First-principles data

When cubic rocksalt (B1) AlN with 41.7% scandium substitution on the cation sublattice (σ = 0, single SQS configuration, Al28Sc20N48) is calculated with r²SCAN+rVV10 (remark: this method missed its lab check), the ΔE vs. wurtzite (B4) is 40.0 meV per formula unit. When the recoil ejection of Cl from the surface of H-terminated Si(111) (initially one H per surface Si) with 5.2 H atoms per nm² replaced by Cl (outermost Cl atom with 1 Cl-Si bond to the surface, recoil along the outward surface normal, 1.15 nm² cell, 0 K) is calculated with r2SCAN (remark: this method missed its lab check on differences between elements' cohesive energies), the rigid dissociation energy for loss of neutral Cl (no atoms relaxed) is 4.08 eV. When SiH3(NMe2) adsorbed on amorphous SiO2 with 4.1 OH per nm² (coverage 0.69 per nm², intact) is calculated with r²SCAN+rVV10 (remark: one small patch, and a learned potential made the glass; the surface is metastable, as it has a lower form), the surface deformation energy is 0.17 eV, the E(adsorbate in adsorbed geometry) − E(relaxed free adsorbate) is 0.06 eV, the interaction energy of the deformed adsorbate and surface is -1.05 eV and the nonlocal vdW term of the adsorption energy is -0.25 eV. We ran ωB97X-D3(BJ) on gas-phase ligand exchange between CuI and Al(CH3)3 to form Cu(CH3) and Al(CH3)2I and found that its reaction entropy ΔSr (298 K, 1 bar) is 4.6 J/(mol K) and its ΔZPVE from reactants to products is 0.9 kJ/mol. When an In atom (with a share of the trapped electrons; neighbours O at 2.14, 2.14, 2.31 and 2.58 Å; H at 2.31 Å; nearest metal Zn at 2.60 Å; 2.27 Å from the defect) at an O vacancy holding one H (charge -1; as H on metal; the missing O was bonded to 1 In and 2 Ga; nearest metals Ga at 1.6 Å, In at 2.3 Å, Ga at 2.6 Å, Zn at 3.5 Å and Ga at 3.5 Å) in low-density amorphous InGaZnO4 (5.53 g/cm³) is calculated with LAK on r²SCAN geometries (remark: such values missed their lab check, which had only other elements; a learned potential made the glass; metals trap two of the electrons, and in HSE06 such forms are almost never as stable as charge +1; includes a lasting rearrangement of the glass), the nuclear quadrupole interaction constant C_Q(¹¹⁵In) is -384 MHz and the asymmetry parameter η of the electric field gradient tensor is 0.81. When gaseous Al(OH) is calculated with PBE0-D3(BJ), the Al-O bond length (central atom to ligand) is 1.678 Å, the IAO charge on the central Al is 0.51 e and the Bader charge of the central Al atom is 0.89 e. When the loss of H⁺ from [MoO2(C3H2O4)(OH)(H2O)]⁻ to give [MoO3(C3H2O4)(H2O)]²⁻ in aqueous solution (ligand, in any protonation state: malonate) is calculated with ωB97M-V/C-PCM//B3LYP-D4 with no outer waters and a literature proton hydration energy (remark: the same calculation in ωB97M-V/SMD missed its lab check), the dissociation constant (pKa, 25 °C) is 8.9. When the etch step (*C)3Si(OH) + HCl(g) → (*C)2SiCl(OH) + *CH (HCl breaking the Si-C back bond) on (0001) face of 4H-SiC with every outermost silicon atom terminated by a single OH (in-plane cell area of 0.98 nm²) is calculated with transition-state theory on r²SCAN+rVV10 (remark: this method missed its lab check on barriers; on the hexagonally stacked one of this polytype's two terraces), the log10 of the forward rate per vacant site (s⁻¹) from the gas at a reactant partial pressure of 1 Torr and 25 °C is -56.6, the log10 of the forward rate per vacant site (s⁻¹) from the gas at a reactant partial pressure of 1 Torr and 250 °C is -31.5, the log10 of the forward rate per vacant site (s⁻¹) from the gas at a reactant partial pressure of 1 Torr and 600 °C is -18.0, the log10 k (k in s⁻¹, reaction from the adsorbed state, 25 °C) is -52.0, the log10 k (k in s⁻¹, reaction from the adsorbed state, 250 °C) is -24.7 and the log10 k (k in s⁻¹, reaction from the adsorbed state, 600 °C) is -10.2. When CHNH* → HCN* + H* on Mo(321) is calculated with optB88-vdW//rev-vdW-DF2 (remark: not checked against measurements), the ΔE_rxn (species adsorbed separately) is -0.79 eV. When the CCHCHCHCHC/Ru(0001) adsorption system is calculated with rev-vdW-DF2, the q_Bader(ads) is -1.04 e, the adsorbate-induced work function change, one adsorbate per 1.02 nm² is -0.73 eV and the maximum harmonic vibrational wavenumber of the adsorbate is 3040 cm⁻¹. When the reaction Si-O + H2O → Si-OH + H-O of one molecule with one Si-O bond in Al2SiO5 with an amorphous structure (for the bond with the lowest-energy transition state found) is calculated with r²SCAN on r²SCAN+rVV10 geometries (remark: barely checked against measurements; a learned potential made the glass; probably about 0.2 eV too low, to judge by coupled cluster on molecules; the search is unsure in glasses with a metal; the attacked bond doesn't fully break; includes the molecule's move from another atom, where it may react more easily), the transition-state energy above the molecule's lowest state beside the bond is 0.31 eV. We ran optB88-vdW//rev-vdW-DF2 on Nb overlayer of adatoms on Si-terminated NbSi2(10-12) (A = 1.53 nm²) (remark: not checked against measurements; the surface itself rearranges; at best metastable in rev-vdW-DF2; may be far too high, as forms that rebuild the surface were set aside) and found that its adlayer formation energy per adsorbate at 16.9/nm², with bulk Nb as the reference state is 0.27 eV.